According to binary-encounter-Bethe (BEB) theory on G0W0 levels//ωB97X-D3(BJ), gaseous GeH3Cl (name: chlorogermane) (remark: not checked against measurements) has a total electron-impact ionization cross section at 100 eV of 7.64 Å², a total electron-impact ionization cross section at 200 eV of 5.71 Å², a total electron-impact ionization cross section at 500 eV of 3.18 Å² and a total electron-impact ionization cross section at 1000 eV of 1.89 Å². At the binary-encounter-Bethe (BEB) theory on G0W0 levels//ωB97X-D3(BJ) level, gaseous IrFCl (name: chlorofluoroiridium) (remark: not checked against measurements) shows a total electron-impact ionization cross section at 100 eV of 9.90 Å², a total electron-impact ionization cross section at 200 eV of 8.20 Å², a total electron-impact ionization cross section at 500 eV of 5.00 Å² and a total electron-impact ionization cross section at 1000 eV of 3.08 Å². At the binary-encounter-Bethe (BEB) theory on G0W0 levels//ωB97X-D3(BJ) level, gaseous SiMe4 (name: tetramethylsilane) (remark: not checked against measurements) shows a total electron-impact ionization cross section at 100 eV of 15.8 Å², a total electron-impact ionization cross section at 200 eV of 12.2 Å², a total electron-impact ionization cross section at 500 eV of 6.96 Å² and a total electron-impact ionization cross section at 1000 eV of 4.18 Å². According to binary-encounter-Bethe (BEB) theory on G0W0 levels//ωB97X-D3(BJ), gaseous HfCl3I (name: trichloroiodohafnium) (remark: not checked against measurements) has a total electron-impact ionization cross section at 100 eV of 18.0 Å², a total electron-impact ionization cross section at 200 eV of 13.7 Å², a total electron-impact ionization cross section at 500 eV of 7.74 Å² and a total electron-impact ionization cross section at 1000 eV of 4.63 Å². At the binary-encounter-Bethe (BEB) theory on G0W0 levels//ωB97X-D3(BJ) level, gaseous VO2Cl (name: chlorodioxovanadium) (remark: not checked against measurements) shows a total electron-impact ionization cross section at 100 eV of 9.46 Å², a total electron-impact ionization cross section at 200 eV of 7.99 Å², a total electron-impact ionization cross section at 500 eV of 4.95 Å² and a total electron-impact ionization cross section at 1000 eV of 3.07 Å².